First-principles data

Q: What does HSE06 hybrid DFT give for a Si dangling bond (backed by three N) near the interface of Si3N4 on GaN(1-100) (4.5 Å into the amorphous Si3N4 from interface 1) (remark: one site in one model; a metastable level; this method missed its lab check)?
A: The Et − Ev (0/-1), GaN is 3.21 eV.

Q: What does r2SCAN meta-GGA give for the nitrogen-vacancy–hydrogen complex near the interface of HfO2-capped GaN(0001) (1.5 Å into the GaN from interface 1, the Ga face, (0001), of GaN against HfO2) (remark: one site in one model; one charge is only metastable; includes a wider rearrangement of the stack; its depth differs with its charge; the same calculation in HSE06 missed its lab check)?
A: The Et − Ev (0/-1), GaN is 2.78 eV, the Et − Ev (0/-2), GaN is 2.70 eV and the Et − Ev (-1/-2), GaN is 2.61 eV.

Q: What does HISS give for a Ga vacancy with added 3 H near the interface of Al2O3 on GaN(0001) (0.8 Å into the GaN from interface 1, the Ga face, (0001), of GaN against Al2O3) (remark: one site in one model; a metastable level in HSE06; the defect moves or rebonds away from this site; includes a wider rearrangement of the stack; an unsure charge correction; its depth differs with its charge; the same calculation in HSE06 missed its lab check)?
A: The Et − Ev (+5/+4), GaN is 0.93 eV.

Q: What does HISS give for an N vacancy near the SiO2/GaN interface, polar faces of GaN (0.7 Å into the GaN from interface 2, the N face, (000-1), of GaN against SiO2, at a site bonded to 3 Ga + 1 Si) (remark: one site in one model; a metastable level in HSE06; the same calculation in HSE06 missed its lab check)?
A: The Et − Ev (0/-1), GaN is 3.30 eV.